Simulation summary

TiGaO₃ in R3c by optB88-vdW (remark: doubtful: it includes the strain energy of another functional's geometry) => ΔH_mix relative to Ga₂O₃ (R3̄c) and Ti₂O₃ (R3̄c) 115.0 meV/atom
LiFeO₃ in Pnna, (100) slab, 4.8 Å thin film by DFT-HSE06 (remark: not the ground state; doubtful: the result may have an error that comes from the set-up or the analysis) => maximum site-projected spin moment 2.428 Bohr magnetons
Hf₂ZrNbN₄ in R3̄m, (112̄0) slab, 4.7 Å thin film by DFT-HSE06 => calculated Eg 0.00 eV
YNi₄Ga₂Al in R3̄m, (112̄0) slab, 8.0 Å thin film by DFT-HSE06 => density of states within about 0.2 eV of the Fermi energy 0.435 states/eV per atom
BaRu2BP in I4mm, (100) surface, 4.0 Å film by DFT-PBEsol => average nearest-neighbor distance ⟨dNN⟩ 2.281 Å, film thickness (nucleus to nucleus) 2.953 Å, shortest interatomic distance d_min 1.970 Å
La₂Zr₂O₇ pyrochlore, substitutional As on the O site (As_{O}) (next to 4 La), 1/28 substitution by DFT-HSE06 => calculated widest band gap in the vicinity of the Fermi level 2.568 eV, calculated energy gap between occupied and unoccupied states 1.381 eV, net spin magnetisation per cell 1 Bohr magnetons, maximum site-projected spin moment 0.496 Bohr magnetons
orthorhombic LaYO3 in Pnma, (100) surface, 12.1 Å film by DFT-PBEsol => E_vac − E_CBM 2.00 eV
ScInO3 in R3, neutral In vacancy (site 2 of 2), 40-atom cell, from the pure elements by AM05 (remark: doubtful: it includes the strain energy of another functional's geometry) => defect formation enthalpy ΔHf 7.94 eV